DFT results

At the HSE06 ΔSCF on r²SCAN geometries level, a nearest-neighbor P_Si–Vac_O pair in hafnon (hafnium(IV) silicate) (charge -1, atom: Hf with 7 O at 1.99 to 2.36 Å, 2.3 Å from the defect) (remark: such values missed their lab check, which had only other elements; the frozen core may make Hf's shifts 10 to 20% too large) shows a core-level Hf 4f binding-energy shift (relative to the perfect crystal) of -0.93 eV.